We ran r2SCAN on KAg3ZrSe4 [P-43m, no. 215] and found that its volume per atom is 30.4 Å3/atom. When CaGaSi [Imma, no. 74] is calculated with r2SCAN, the volume per atom is 19.1 Å3/atom. We ran HISS on WMoRu2 [Pmmm, no. 47] and found that its theoretical electronic band gap is 0.00 eV. We ran MACE-MPA-0 (machine-learned potential) on Nb3B2 [P4/mbm, no. 127] (remark: without LO-TO splitting) and found that its highest phonon wavenumber at q = 0 (without LO–TO splitting) is 630 cm⁻¹.